crystal & space group & case & theory & result \\
\hline
tetragonal KAgSe (potassium silver selenide) & P4/nmm & - & HSE06 hybrid DFT & formation energy -0.8 eV/atom \\
NbBeZnB2 & I-4m2 & - & r2SCAN meta-GGA & density 6.39 g/cm³; cohesive energy 5.02 eV/atom; states at Fermi level 0.322 per eV per atom \\
monoclinic In5LuP6S24 & C2 & spin-unpolarized & r²SCAN+rVV10 & formation energy -0.6 eV/atom \\
orthorhombic GeLi2S2Se & Cmc2_1 & - & r²SCAN+rVV10 with independent particles and HSE06's gap & electronic permittivity by independent particles 4.85; Abbe number 15.1; spread of the onset of absorption between polarisations 0.28 eV; absorption coefficient at 589 nm 0.00 per μm \\
hexagonal Li2MnAgB4 (lithium manganese silver boride) & P-6m2 & - & r²SCAN+rVV10 & density 4.47 g/cm³; cohesive energy 4.64 eV/atom; states at Fermi level 0.211 per eV per atom \\
rhombohedral K2BaCu3As3 (potassium barium copper arsenide) & R-3c & - & r²SCAN+rVV10 & density 4.81 g/cm³; energy above competing phases 42 meV/atom; cohesive energy 3.38 eV/atom; states at Fermi level 0.32 per eV per atom \\
rhombohedral KF3 (potassium fluoride) & R-3m & - & r2SCAN meta-GGA & change of the mean refractive index with pressure 17.63 10⁻³ per GPa; largest stress-optic coefficient 25.23 per TPa; largest acousto-optic figure of merit for longitudinal sound 22.66 10⁻¹⁵ s³/kg; largest Brillouin figure n⁷p²/ρv 548.9 10⁻⁹ m² s/kg \\
SrAuH & P-6m2 & - & r²SCAN, static, by perturbation theory & powder-averaged static d 8.14 pm/V; largest static d for like polarisations 11.79 pm/V \\
defect chalcopyrite Al2HgS4 & - & - & r²SCAN+rVV10 & magnetic moment 0.0 μB/atom \\
orthorhombic BaYAuTe3 (barium yttrium gold telluride) & Cmcm & - & r2SCAN meta-GGA & density 6.89 g/cm³; energy above competing phases -4 meV/atom; cohesive energy 4.19 eV/atom \\
orthorhombic LiCuZrS3 (lithium copper zirconium sulfide) & Cmc2_1 & - & r2SCAN meta-GGA & formation energy -1.4 eV/atom \\
monoclinic GaNaSeTe & Cc & - & HSE06 hybrid DFT & calculated band gap 2.6 eV \\